Simulation summary

the Nb-Ir-In compound Nb2Ir2In [P4/mbm, no. 127] was studied in DFT-PBEsol (remark: without LO-TO splitting), where its top zone-centre optical mode equals 266 1/cm.
the Nb-Mo compound NbMo [Fd-3m, no. 227] was studied in PET-OMat-S (machine-learned potential) (remark: without LO-TO splitting), where its top zone-centre optical mode equals 249 1/cm.
Within DFT-PBEsol, the La-Pt-Zn compound La5PtZn4 [P4/mmm, no. 123] (remark: without LO-TO splitting) is found to have a top zone-centre optical mode of 127 1/cm.
Within DFT-PBEsol, the V-Mo compound VMo [P4/nmm, no. 129] (remark: without LO-TO splitting) is found to have a top zone-centre optical mode of 325 1/cm.
Within PET-OMat-S (machine-learned potential), PdFeTe2 (palladium iron telluride) [P-3m1, no. 164] (remark: without LO-TO splitting) is found to have a top zone-centre optical mode of 189 1/cm.
Fe2CoPtB2 [Fmm2] was studied in DFT-r2SCAN (remark: doubtful; without LO-TO splitting), where its top zone-centre optical mode equals 511 1/cm.
the Zr-Mo-Rh compound Zr5MoRh4 [P4/mmm, no. 123] was studied in DFT-PBEsol (remark: without LO-TO splitting), where its top zone-centre optical mode equals 244 1/cm.
Within DFT-PBEsol, SrCa3Rh [P-1] (remark: without LO-TO splitting) is found to have a top zone-centre optical mode of 226 1/cm.
TiHf2NbO8 (titanium hafnium niobium oxide) [Cmmm, no. 65] was studied in MACE-MPA-0 (machine-learned potential) (remark: without LO-TO splitting), where its top zone-centre optical mode equals 683 1/cm.
Within DFT-PBEsol, Ca2PtAu [P21/m] (remark: without LO-TO splitting) is found to have a top zone-centre optical mode of 213 1/cm.
ordered Sn0.5Ge0.25Si0.25 [P-3m1, no. 164] was studied in DFT-PBEsol (remark: without LO-TO splitting), where its top zone-centre optical mode equals 327 1/cm.
Within PET-OMat-S (machine-learned potential), the Ni-Cu-Zn compound Ni4Cu3Zn [I4/mmm, no. 139] (remark: without LO-TO splitting) is found to have a top zone-centre optical mode of 260 1/cm.
K2MgSnTe4 (potassium magnesium tin telluride) [I-42m, no. 121] was studied in SOGGA (remark: without LO-TO splitting), where its top zone-centre optical mode equals 249 1/cm.
MoCo2Ni [I-4m2] was studied in EAM (force field) (remark: without LO-TO splitting), where its top zone-centre optical mode equals 284 1/cm.
Within DFT-PBEsol, the Ir-Sn compound Ir3Sn4 [R-3m, no. 166] (remark: without LO-TO splitting) is found to have a top zone-centre optical mode of 192 1/cm.
Within PET-OMat-S (machine-learned potential), the Co-Ni-Ga compound Co5NiGa6 [Cmmm, no. 65] (remark: without LO-TO splitting) is found to have a top zone-centre optical mode of 255 1/cm.
CN2NbTi2 [I4/mmm, no. 139] was studied in DFT-PBEsol (remark: without LO-TO splitting), where its top zone-centre optical mode equals 658 1/cm.
Within PET-OMat-S (machine-learned potential), Ni5Zn2As [I4/mmm] (remark: without LO-TO splitting) is found to have a top zone-centre optical mode of 259 1/cm.
the Co-Ni-Ga compound CoNi2Ga3 [P4/mmm, no. 123] was studied in SevenNet-0 (machine-learned potential) (remark: without LO-TO splitting), where its top zone-centre optical mode equals 220 1/cm.
the Y-Zn-Al compound Y3ZnAl2 [P-3m1, no. 164] was studied in DFT-PBEsol (remark: without LO-TO splitting), where its top zone-centre optical mode equals 275 1/cm.
Within DFT-PBEsol, the Sr-Pd-Ga compound Sr2Pd2Ga [Immm, no. 71] (remark: without LO-TO splitting) is found to have a top zone-centre optical mode of 198 1/cm.
SrCa2N2 [P-3m1] was studied in PET-OMat-S (machine-learned potential) (remark: without LO-TO splitting), where its top zone-centre optical mode equals 378 1/cm.
Within MACE-MPA-0 (machine-learned potential), the La-Y-In compound LaY2In [I-4m2, no. 119] (remark: without LO-TO splitting) is found to have a top zone-centre optical mode of 136 1/cm.
ordered Cd0.2Hg0.8Se0.6Te0.4 [Imm2, no. 44] was studied in PET-OMat-S (machine-learned potential) (remark: without LO-TO splitting), where its top zone-centre optical mode equals 156 1/cm.
Within DFT-PBEsol, the Co-Ni compound CoNi4 [R-3m, no. 166] (remark: without LO-TO splitting) is found to have a top zone-centre optical mode of 302 1/cm.
Within DFT-r2SCAN, ZnGa4Al5 [P2/m] (remark: without LO-TO splitting) is found to have a top zone-centre optical mode of 253 1/cm.
Within PET-OMAD-S (machine-learned potential), ordered Nb2CSi0.5Ge0.5 [P-6m2, no. 187] (remark: without LO-TO splitting) is found to have a top zone-centre optical mode of 614 1/cm.
the Co-Ni-Cu compound CoNi3Cu2 [P-3m1, no. 164] was studied in DFT-PBEsol (remark: without LO-TO splitting), where its top zone-centre optical mode equals 291 1/cm.
Within DFT-PBEsol, C4Hf5N [C2/m, no. 12] (remark: without LO-TO splitting) is found to have a top zone-centre optical mode of 673 1/cm.
AgBa2O6Sb [I4/m, no. 87] was studied in DFT-PBEsol (remark: without LO-TO splitting), where its top zone-centre optical mode equals 655 1/cm.
Within MACE-MPA-0 (machine-learned potential), the Ir-Rh-Co compound IrRh2Co4 [C2/m, no. 12] (remark: without LO-TO splitting) is found to have a top zone-centre optical mode of 221 1/cm.
Within MACE-MPA-0 (machine-learned potential), SbSc3Se2 [C2/c, no. 15] (remark: without LO-TO splitting) is found to have a top zone-centre optical mode of 215 1/cm.